{"formula": "Na2 O2", "sg": "P-62m, No. 189", "case": "(11-20) surface plane, outermost layer 2 Na, subsurface Na and 6 O, from the bulk band edges", "xc": "r2SCAN", "E_vac − E_CBM [eV]": 0.2}
{"formula": "Cd1 Mg2 Se3", "sg": "Cc, No. 9", "case": "interstitial Mg, in the growth limit that most favours this defect", "xc": "r2SCAN+rVV10 with HSE06 band edges", "remark": "further charges may be stable", "charge-state +2 formation energy (EF at the VB maximum) [eV]": -1.85, "charge-state +1 formation energy (EF at the VB maximum) [eV]": 0.84, "charge-state 0 formation energy (EF at the VB maximum) [eV]": 3.68}
{"formula": "Al5 Ga1 Rh6", "sg": "Cmmm, No. 65", "case": "(021) surface plane, outermost layer half a layer of Rh, subsurface Ga", "xc": "r2SCAN", "work function [eV]": 4.6}
{"formula": "anatase (TiO2)", "case": "defect pair of a substitutional N impurity at the O site and H at an interstitial site", "xc": "HSE06", "remark": "the host may rearrange around N_O–H_i(+8); N_O–H_i(+8) may not be converged; N_O–H_i(+6) may not be converged", "trap level Et − Ev (8+/6+) [eV]": 1.29, "trap depth Ec − Et (8+/6+) [eV]": 2.36}
{"formula": "Cr5 Se8", "sg": "C2/m, No. 12", "case": "(100) surface plane, outermost layer Se, subsurface Cr", "xc": "r2SCAN", "surface energy averaged over both terminations [J/m^2]": 0.56, "mean surface stress (fxx + fyy)/2 (tension positive) [N/m]": 0.3}
{"formula": "Mg1 S3 Zn2", "sg": "Cmc21, No. 36", "case": "(100) surface plane, outermost layer ZnS, subsurface MgS, from the bulk band edges", "xc": "r2SCAN", "E_vac − E_CBM [eV]": 3.4}
{"formula": "ordered CdSe0.5S0.5", "sg": "P-4m2, No. 115", "case": "H at an interstitial site", "xc": "HSE06", "trap level Et − Ev (+/0) [eV]": 1.74, "trap depth Ec − Et (+/0) [eV]": 0.02}
{"formula": "w-AlN", "case": "defect pair of a substitutional Si impurity at the Al site and a substitutional Zr impurity at the Al site", "xc": "r2SCAN", "association energy (positive means attraction) for Si_Al (q = +1) + Zr_Al (q = +1) -> (Si_Al-Zr_Al) (q = +2) [eV]": -0.47, "association energy (positive means attraction) for Si_Al (q = +1) + Zr_Al (q = 0) -> (Si_Al-Zr_Al) (q = +1) [eV]": 0.22, "association energy (positive means attraction) for Si_Al (q = +1) + Zr_Al (q = -1) -> (Si_Al-Zr_Al) (q = 0) [eV]": 0.76}